Calculated properties

* hydroxylated α-cristobalite SiO2(101) (4.9 OH/nm², single silanols), etch step (*NH)SiF2(CH3) + HF(g) + H2O(g) → *NH2 + H2O(g) + SiF3(CH3)(g) (HF breaking the last Si-N back bond, with H2O as the proton's relay), 1.63 nm² slab model: RPBE//r2SCAN+rVV10 (remark: r2SCAN+rVV10 missed its lab check on barriers) activation barrier (from the adsorbed state) 0.91 eV, transition-state energy (relative to the separated reactants) 0.15 eV, reverse barrier (from the adsorbed products) 1.07 eV, overall barrier (largest rise from any state to a later one, desorption included) 0.91 eV